DFT results

r2SCAN+rVV10 predicts that Ca3AsP (No. 148) has a density of 2.53 g/cm³ and a cohesive energy of 3.96 eV per atom.